Computed values

HSE06 gives CuBe2InSe4 (I-42m) an energy of formation of -0.7 eV per atom.